Simulation summary

1. Ta2Nb4C3 (space group Cm): WC (remark: doubtful: it includes the strain energy of another functional's geometry) energy relative to the C2/m order with 50% unlike pairs -0.602 meV/atom
2. CrFeB2 (space group I4_1md, no. 109): revPBE computed band gap 0.00 eV